formula; space group; method; result
intermetallic FeNi2Al3; P-3m1, trigonal; GGA-PBEsol; "c-axis unscreened plasma energy 4.366 eV; ⟨ρλ⟩ (orientational average) 10.58 10⁻¹⁶ Ω m²; product of resistivity and electron mean free path in the ab plane 10.13 10⁻¹⁶ Ω m²; c-axis resistivity–mean free path product 11.60 10⁻¹⁶ Ω m²; ΔE_mix vs. Pm-3m FeAl and Pm-3m NiAl 7.698 meV atom⁻¹; Hill-averaged Poisson ratio 0.354"
intermetallic RuRh2Al3; P-3m1, trigonal; GGA-PBE; "c-axis unscreened plasma energy 4.714 eV; ⟨ρλ⟩ (orientational average) 15.54 10⁻¹⁶ Ω m²; product of resistivity and electron mean free path in the ab plane 14.47 10⁻¹⁶ Ω m²; c-axis resistivity–mean free path product 18.22 10⁻¹⁶ Ω m²; ΔE_mix vs. Pm-3m RuAl and Pm-3m RhAl -51.46 meV atom⁻¹; Hill-averaged Poisson ratio 0.256"
intermetallic Sc2AlRu3; P-3m1, trigonal; GGA-PBE; "c-axis unscreened plasma energy 4.508 eV; ⟨ρλ⟩ (orientational average) 10.64 10⁻¹⁶ Ω m²; product of resistivity and electron mean free path in the ab plane 10.86 10⁻¹⁶ Ω m²; c-axis resistivity–mean free path product 10.24 10⁻¹⁶ Ω m²; ΔE_mix vs. Pm-3m ScRu and Pm-3m AlRu 18.34 meV atom⁻¹; Hill-averaged Poisson ratio 0.326"
ScNi2Al3; P-3m1; GGA-PBEsol; "c-axis unscreened plasma energy 4.961 eV; ⟨ρλ⟩ (orientational average) 11.04 10⁻¹⁶ Ω m²; product of resistivity and electron mean free path in the ab plane 11.35 10⁻¹⁶ Ω m²; c-axis resistivity–mean free path product 10.47 10⁻¹⁶ Ω m²; Hill-averaged Poisson ratio 0.333; longitudinal sound velocity vl (polycrystalline) 6.206 km/s"